DFT results

Crystal & Space group & System & Theory & Remark & Result \\
\hline
amorphous InGaZnO_x (In/Ga/Zn molar ratio 4/2/3) & - & In atom (bonded to 5 O; 2.75 Å from the defect) at interstitial H (charge -1; as a hydroxyl; nearest metals Zn at 2.5 Å, In at 2.7 Å, In at 2.7 Å, In at 2.9 Å and Ga at 3.1 Å) & r2SCAN meta-GGA & not checked against measurements; a learned potential made the glass; it may ionize in a larger cell; metals trap two of the electrons, and in HSE06 such forms are almost never as stable as charge +1; without the cell's charged background, about 0.2 eV higher per unit of positive charge; with the core hole its sign may differ & initial-state In 1s core-level shift (CLS) from the mean In binding energy in the defect-free film 0.06 eV; initial-state In 1s core-level binding energy shift relative to the same atom in the defect-free structure 0.16 eV \\
zinc-blende GeSi & F-43m & Bi on Ge's site, ordered model, charge +1, no free-carrier scattering, 1e20 defects/cm³ & PBEsol (partly with r2SCAN force constants) + T-matrix and Boltzmann transport & the same calculation in r2SCAN missed its lab check on dopants that give free carriers; the real, disordered material conducts heat much less well & avg. phonon-defect relaxation rate 1/τ_def (f = 0.5 THz) 0.050 ns⁻¹; avg. phonon-defect relaxation rate 1/τ_def (f = 1 THz) 1.3 ns⁻¹; avg. phonon-defect relaxation rate 1/τ_def (f = 1.5 THz) 33 ns⁻¹; avg. phonon-defect relaxation rate 1/τ_def (f = 2 THz) 130 ns⁻¹; avg. phonon-defect relaxation rate 1/τ_def (f = 3 THz) 44 ns⁻¹; avg. phonon-defect relaxation rate 1/τ_def (f = 4 THz) 46 ns⁻¹ \\
gas-phase electron-impact dissociative ionization PF5 + e⁻ → F⁺ + PF4 + 2e⁻ & - & - & ωB97M-V//ωB97X-D3(BJ) & not checked against measurements & thermochemical reaction threshold ΔE(0 K) 23.00 eV \\
gas-phase reaction AsBr → As + Br & - & - & a collision-limit estimate on ωB97M-V//PBE0-D3(BJ) & not checked against measurements & log₁₀ of the upper-bound high-pressure-limit rate coefficient in s⁻¹ at 200 °C -12.9; log₁₀ of the upper-bound high-pressure-limit rate coefficient in s⁻¹ at 300 °C -8.1; log₁₀ of the upper-bound high-pressure-limit rate coefficient in s⁻¹ at 400 °C -4.8 \\
monolayer α-In2Se3 & - & at +4% biaxial strain, in a form with sixfold metals and the middle anion centred (AbCaB), on the polar form's lattice & HSE06 on r2SCAN+rVV10 geometries & not checked against measurements & total energy referenced to the polar state 374.31 meV per 5-atom cell \\
non-crystalline Si3N4 with 4.3 surface NH2 and 4.3 surface NH per square nanometer & - & Mo(CO)6 adsorbed on a full inhibitor layer of butyltrihydroxysilane (bound by Si(nBu)(OH)3 + NH2* → SiC4H11O3* + NH3; 3.4 per nm²), less one molecule per cell,, 1.16 nm² cell & r2SCAN+rVV10 & one patch of a glass that a learned potential made; the reference layer relaxed to a lower form; the slab has a lower form & shortest O–H distance between the molecule and an inhibitor (O in the molecule, H in the inhibitor) 2.31 Å; vertical position of the precursor's Mo atom relative to the topmost non-hydrogen atom of the unperturbed layer, positive above -1.7 Å; sum of the Bader net atomic charges over the adsorbed molecule -0.05 e \\
InGaZnO4 & P2/m & W_In–V_In center, with its cations ordered, in its lowest form at each charge & r2SCAN meta-GGA & not checked against measurements & ΔV_rel (q = -1, E_F = E_V) -3.5 Å^3; relaxation volume (charge state -1, electron reservoir at the CBM) -6.7 Å^3 \\
clean GaAs(110) surface & - & reaction SiH4(g) → SiH3* + H* (dissociative adsorption; SiH3 goes to the As atom and H to the Ga atom) at two bonded surface atoms (bare Ga and bare As), 1.35 nm² cell & RPBE//r2SCAN+rVV10 & r2SCAN+rVV10 missed its lab check on barriers; a lower path may exist & forward reaction barrier from the adsorbed state 1.19 eV; apparent activation energy (TS relative to the separated reactants) 1.33 eV; barrier for the reverse reaction 1.29 eV; energetic span δE, max(E_j − E_i) with state j after state i 1.33 eV \\
Si(CH3)3(OC(CF3)(CHC(CF3)(O)))/Ru(0001) adsorption system & - & - & rev-vdW-DF2 & - & largest C-F bond length inside the adsorbate 1.37 Å \\
RuAl & Pm-3m & Nb_Ru at the (112) APB, with a shift of 1/2[11-1], after sliding sideways from the ideal structure & r2SCAN meta-GGA & not checked against measurements & segregation energy at the site closest to the fault plane (negative = bound) -0.976 eV \\
single hydrogen atom at an oxygen vacancy site in amorphous In-Ga-Zn oxide, cation ratio In:Ga:Zn = 1:2:1 & - & charge 0, with H bonded to In at 1.79 Å, Ga at 2.02 Å, Zn at 2.04 Å, and 2.37 Å from the nearest O & r2SCAN meta-GGA & a learned potential made the glass & Bader charge on H -0.44 e \\
bare Mo(110) versus amorphous SiO2 with 4.1 OH per nm² & - & initial uptake of MoCl5 after the inhibitor 1-hexyne (100 Pa; a layer with a one-molecule gap in each cell wherever it stays), precursor at 10 Pa & transition-state theory on r2SCAN+rVV10 (no better than guessing on published processes) & this method missed its lab check on sticking probabilities; first steps on ideal surfaces, not a film's selectivity; one patch of a glass that a learned potential made; the slab has a lower form; this approach missed its lab check on selectivity; uptake on Mo(110) is rough; uptake on SiO2 may be too low & log10[uptake rate on Mo(110) / uptake rate on SiO2] at 250 °C 1.0 \\
monoclinic HfO2 & P2_1/c & F_O defect, on the O site with 3 Hf neighbours at a mean 2.08 Å, net spin 0 μB at charge +1 and 1 μB at charge 0 & HISS & such values missed their lab check & E_rel (q = +1, from the q = 0 geometry) 1.15 eV; electron–phonon coupling strength (Huang–Rhys factor) in charge state +1, from the geometry of charge state 0 29; effective vibrational energy ħΩ of the charge +1 state along the +1/0 configuration coordinate 34 meV; effective vibrational energy ħΩ of the charge 0 state along the +1/0 configuration coordinate 31 meV \\
atomic silicon adsorbed as a layer on Mo(110) & - & 1.12 nm² cell & rev-vdW-DF2 & - & ΔE_f per adsorbate at 0.9 nm^-2 vs. SiH4(g) and H2(g), mean -1.16 eV; ΔE_f per adsorbate at 2.7 nm^-2 vs. SiH4(g) and H2(g), mean -1.22 eV; ΔE_f per adsorbate at 5.3 nm^-2 vs. SiH4(g) and H2(g), mean -1.16 eV; ΔE_f per adsorbate at 8.0 nm^-2 vs. SiH4(g) and H2(g), mean -1.07 eV; ΔE_f per adsorbate at 10.7 nm^-2 vs. SiH4(g) and H2(g), mean -1.05 eV; ΔE_f per adsorbate at 14.3 nm^-2 vs. SiH4(g) and H2(g), mean -0.95 eV \\
TiN(100) (clean surface) & - & reaction RuO4 → RuO3* + O* at a full inhibitor layer of ethanethiol (bound by EtSH → C2H5S* + ½ H2; 5.0 per nm²), 1.78 nm² cell & rev-vdW-DF2//r2SCAN+rVV10 & not checked against measurements; other bonds change too; the inhibitors move aside, over an unknown barrier & reaction energy from the separated reactants to the adsorbed products -4.06 eV \\
product complex of the gas-phase reaction Zr(N(CH3)2)4 + Si(NH2)4 → Zr(NHSi(NH2)3)(N(CH3)2)3 + HN(CH3)2 & - & singlet; second reactant: a molecular model of an amino group; surface modeled: silicon nitride & r2SCAN-D4//ωB97X-D3(BJ) & not checked against measurements & enthalpy relative to the separated reactants at 298 K -85.9 kJ mol⁻¹ \\